Simulation summary

At the r2SCAN meta-GGA level, Zn2Cu4SiGeS8 (C2) shows a V/N of 18 Å3/atom.